Calculated properties

[detailed balance with unit sticking on RPBE//rev-vdW-DF2] AlF3/Al3Ta(110) (Al-terminated) (remark: the same calculation in rev-vdW-DF2 missed its lab check on binding energies): desorption rate constant at 200 °C, log10(k/s⁻¹) = -1.8, desorption rate constant at 300 °C, log10(k/s⁻¹) = 1.4, desorption rate constant at 400 °C, log10(k/s⁻¹) = 3.6
[detailed balance with unit sticking on optB88-vdW//rev-vdW-DF2] cyclo[CH2CH2CH2CHCH] adsorbed on Al-terminated γ-TiAl(110) (remark: the same calculation in rev-vdW-DF2 missed its lab check on binding energies): desorption rate constant at 200 °C, log10(k/s⁻¹) = 10.4, desorption rate constant at 300 °C, log10(k/s⁻¹) = 11.3, desorption rate constant at 400 °C, log10(k/s⁻¹) = 11.9
[detailed balance with unit sticking on r2SCAN+rVV10//rev-vdW-DF2] SiCl2 on a ScSi(010) surface terminated by both Sc and Si atoms (indexed with c < a < b) (remark: the same calculation in rev-vdW-DF2 missed its lab check on binding energies): desorption rate constant at 200 °C, log10(k/s⁻¹) = -19.1, desorption rate constant at 300 °C, log10(k/s⁻¹) = -12.9, desorption rate constant at 400 °C, log10(k/s⁻¹) = -8.6
[detailed balance with unit sticking on r2SCAN+rVV10//rev-vdW-DF2] SiHF3/CoSi2(111) (Si-terminated) (remark: the same calculation in rev-vdW-DF2 missed its lab check on binding energies): desorption rate constant at 200 °C, log10(k/s⁻¹) = 13.2, desorption rate constant at 300 °C, log10(k/s⁻¹) = 13.4, desorption rate constant at 400 °C, log10(k/s⁻¹) = 13.5
[detailed balance with unit sticking on rev-vdW-DF2] IrCl(CO)3 adsorbed on Si-terminated IrSi(011) (axes b < a < c) (remark: this method missed its lab check on binding energies; some starts fell apart, so it may be short-lived): desorption rate constant at 200 °C, log10(k/s⁻¹) = -12.9, desorption rate constant at 300 °C, log10(k/s⁻¹) = -7.5, desorption rate constant at 400 °C, log10(k/s⁻¹) = -3.8
[detailed balance with unit sticking on r2SCAN+rVV10//rev-vdW-DF2] adsorbed HI on the Ru/Si-terminated (110) surface of CsCl-type RuSi (remark: the same calculation in rev-vdW-DF2 missed its lab check on binding energies): desorption rate constant at 200 °C, log10(k/s⁻¹) = 8.3, desorption rate constant at 300 °C, log10(k/s⁻¹) = 9.4, desorption rate constant at 400 °C, log10(k/s⁻¹) = 10.1
[detailed balance with unit sticking on rev-vdW-DF2] AlH(CH3)2* on Al/Rh-terminated RhAl(110) (remark: this method missed its lab check on binding energies; a bond is so stretched that an adsorbate may be little more than its pieces): desorption rate constant at 200 °C, log10(k/s⁻¹) = -8.3, desorption rate constant at 300 °C, log10(k/s⁻¹) = -4.0, desorption rate constant at 400 °C, log10(k/s⁻¹) = -1.0
[detailed balance with unit sticking on rev-vdW-DF2] HCHO on the (111) surface of nickel (remark: this method missed its lab check on binding energies): desorption rate constant at 200 °C, log10(k/s⁻¹) = 7.0, desorption rate constant at 300 °C, log10(k/s⁻¹) = 8.7, desorption rate constant at 400 °C, log10(k/s⁻¹) = 9.9
[detailed balance with unit sticking on rev-vdW-DF2] atomic I adsorbed on W(110) (remark: this method missed its lab check on binding energies): desorption rate constant at 200 °C, log10(k/s⁻¹) = -24.1, desorption rate constant at 300 °C, log10(k/s⁻¹) = -17.5, desorption rate constant at 400 °C, log10(k/s⁻¹) = -12.8
[detailed balance with unit sticking on optB88-vdW//rev-vdW-DF2] CH3C(CH2)CH3 adsorbed on Al/Sc-terminated Al3Sc(111) (remark: the same calculation in rev-vdW-DF2 missed its lab check on binding energies): desorption rate constant at 200 °C, log10(k/s⁻¹) = 9.2, desorption rate constant at 300 °C, log10(k/s⁻¹) = 10.3, desorption rate constant at 400 °C, log10(k/s⁻¹) = 11.1
[detailed balance with unit sticking on rev-vdW-DF2] Ru(chd)(CO)3 adsorbed on Al-terminated RuAl(100), chd: 1,3-cyclohexadiene (remark: this method missed its lab check on binding energies; an adsorbed state has a lower form, perhaps behind a barrier): desorption rate constant at 200 °C, log10(k/s⁻¹) = 6.6, desorption rate constant at 300 °C, log10(k/s⁻¹) = 8.8, desorption rate constant at 400 °C, log10(k/s⁻¹) = 10.4
[detailed balance with unit sticking on RPBE//rev-vdW-DF2] CH3NCH2 adsorbed on Mo(111) (remark: the same calculation in rev-vdW-DF2 missed its lab check on binding energies): desorption rate constant at 200 °C, log10(k/s⁻¹) = 4.0, desorption rate constant at 300 °C, log10(k/s⁻¹) = 6.3, desorption rate constant at 400 °C, log10(k/s⁻¹) = 7.9
[detailed balance with unit sticking on r2SCAN+rVV10//rev-vdW-DF2] Si2H6 adsorbed on Si-terminated tetragonal MoSi2(112) (remark: the same calculation in rev-vdW-DF2 missed its lab check on binding energies): desorption rate constant at 200 °C, log10(k/s⁻¹) = 11.6, desorption rate constant at 300 °C, log10(k/s⁻¹) = 12.1, desorption rate constant at 400 °C, log10(k/s⁻¹) = 12.4
[detailed balance with unit sticking on rev-vdW-DF2] Ir(CH2CHCH2)3 on the (211) surface of iridium (remark: this method missed its lab check on binding energies): desorption rate constant at 200 °C, log10(k/s⁻¹) = -39.9, desorption rate constant at 300 °C, log10(k/s⁻¹) = -29.6, desorption rate constant at 400 °C, log10(k/s⁻¹) = -22.4
[detailed balance with unit sticking on r2SCAN+rVV10//rev-vdW-DF2] HCN/NbSi2(10-12) (Si-terminated) (remark: the same calculation in rev-vdW-DF2 missed its lab check on binding energies): desorption rate constant at 200 °C, log10(k/s⁻¹) = -6.4, desorption rate constant at 300 °C, log10(k/s⁻¹) = -2.3, desorption rate constant at 400 °C, log10(k/s⁻¹) = 0.6
[detailed balance with unit sticking on rev-vdW-DF2] Si2Cl6/TaSi2(10-12) (Si-terminated) (remark: this method missed its lab check on binding energies): desorption rate constant at 200 °C, log10(k/s⁻¹) = 12.1, desorption rate constant at 300 °C, log10(k/s⁻¹) = 12.9, desorption rate constant at 400 °C, log10(k/s⁻¹) = 13.4
[detailed balance with unit sticking on optB88-vdW//rev-vdW-DF2] CH3CHCH2 on the (211) surface of rhodium (remark: the same calculation in rev-vdW-DF2 missed its lab check on binding energies): desorption rate constant at 200 °C, log10(k/s⁻¹) = 0.1, desorption rate constant at 300 °C, log10(k/s⁻¹) = 3.0, desorption rate constant at 400 °C, log10(k/s⁻¹) = 5.0
[detailed balance with unit sticking on optB88-vdW//rev-vdW-DF2] SiF3I on the Si-terminated (111) surface of C54-phase TiSi2 (remark: the same calculation in rev-vdW-DF2 missed its lab check on binding energies): desorption rate constant at 200 °C, log10(k/s⁻¹) = 12.4, desorption rate constant at 300 °C, log10(k/s⁻¹) = 12.9, desorption rate constant at 400 °C, log10(k/s⁻¹) = 13.3
[detailed balance with unit sticking on RPBE//rev-vdW-DF2] AlClF2* on Al/Ir-terminated IrAl(110) (remark: the same calculation in rev-vdW-DF2 missed its lab check on binding energies): desorption rate constant at 200 °C, log10(k/s⁻¹) = 2.5, desorption rate constant at 300 °C, log10(k/s⁻¹) = 5.1, desorption rate constant at 400 °C, log10(k/s⁻¹) = 6.8
[detailed balance with unit sticking on r2SCAN+rVV10//rev-vdW-DF2] CFCOH on the (0001) surface of ruthenium (remark: the same calculation in rev-vdW-DF2 missed its lab check on binding energies): desorption rate constant at 200 °C, log10(k/s⁻¹) = -32.2, desorption rate constant at 300 °C, log10(k/s⁻¹) = -23.4, desorption rate constant at 400 °C, log10(k/s⁻¹) = -17.3
[detailed balance with unit sticking on rev-vdW-DF2] H2O on the (111) surface of copper (remark: this method missed its lab check on binding energies): desorption rate constant at 200 °C, log10(k/s⁻¹) = 11.7, desorption rate constant at 300 °C, log10(k/s⁻¹) = 12.1, desorption rate constant at 400 °C, log10(k/s⁻¹) = 12.3
[detailed balance with unit sticking on optB88-vdW//rev-vdW-DF2] SiHBr3 adsorbed on the Si-terminated TiSi(210) surface (b < c < a) (remark: the same calculation in rev-vdW-DF2 missed its lab check on binding energies; some starts fell apart, so it may be short-lived): desorption rate constant at 200 °C, log10(k/s⁻¹) = -1.3, desorption rate constant at 300 °C, log10(k/s⁻¹) = 1.8, desorption rate constant at 400 °C, log10(k/s⁻¹) = 4.0
[detailed balance with unit sticking on rev-vdW-DF2] CH2CCHCCH adsorbed on Ni/Si-terminated NiSi(010) (axes b < a < c) (remark: this method missed its lab check on binding energies): desorption rate constant at 200 °C, log10(k/s⁻¹) = -26.2, desorption rate constant at 300 °C, log10(k/s⁻¹) = -17.9, desorption rate constant at 400 °C, log10(k/s⁻¹) = -12.2
[detailed balance with unit sticking on r2SCAN+rVV10//rev-vdW-DF2] adsorbed SiHF3 on the Ni-terminated (100) surface of δ-Ni2Si (axis convention b < a < c) (remark: the same calculation in rev-vdW-DF2 missed its lab check on binding energies; some starts fell apart, so it may be short-lived): desorption rate constant at 200 °C, log10(k/s⁻¹) = 2.2, desorption rate constant at 300 °C, log10(k/s⁻¹) = 4.6, desorption rate constant at 400 °C, log10(k/s⁻¹) = 6.3
[detailed balance with unit sticking on rev-vdW-DF2] PH3 on Al-terminated θ-CuAl2(001) (remark: this method missed its lab check on binding energies): desorption rate constant at 200 °C, log10(k/s⁻¹) = 10.3, desorption rate constant at 300 °C, log10(k/s⁻¹) = 11.0, desorption rate constant at 400 °C, log10(k/s⁻¹) = 11.5
[detailed balance with unit sticking on rev-vdW-DF2] SiCl4 on the silicon-terminated PtSi(011) surface, Miller index referred to axes b < a < c (remark: this method missed its lab check on binding energies): desorption rate constant at 200 °C, log10(k/s⁻¹) = 12.2, desorption rate constant at 300 °C, log10(k/s⁻¹) = 12.7, desorption rate constant at 400 °C, log10(k/s⁻¹) = 13.0
[detailed balance with unit sticking on RPBE//rev-vdW-DF2] C2H2 adsorbed on Si-terminated Mo5Si3(110) (remark: the same calculation in rev-vdW-DF2 missed its lab check on binding energies): desorption rate constant at 200 °C, log10(k/s⁻¹) = -3.9, desorption rate constant at 300 °C, log10(k/s⁻¹) = -0.2, desorption rate constant at 400 °C, log10(k/s⁻¹) = 2.3
[detailed balance with unit sticking on optB88-vdW//rev-vdW-DF2] CH2CNH* on Hf/N-terminated HfN(100) (remark: the same calculation in rev-vdW-DF2 missed its lab check on binding energies): desorption rate constant at 200 °C, log10(k/s⁻¹) = -10.1, desorption rate constant at 300 °C, log10(k/s⁻¹) = -5.2, desorption rate constant at 400 °C, log10(k/s⁻¹) = -1.8
[detailed balance with unit sticking on r2SCAN+rVV10//rev-vdW-DF2] cyclo[CH2CH2CH2CHCH] adsorbed on Al/Ni-terminated NiAl(110) (remark: the same calculation in rev-vdW-DF2 missed its lab check on binding energies): desorption rate constant at 200 °C, log10(k/s⁻¹) = 10.5, desorption rate constant at 300 °C, log10(k/s⁻¹) = 11.4, desorption rate constant at 400 °C, log10(k/s⁻¹) = 12.0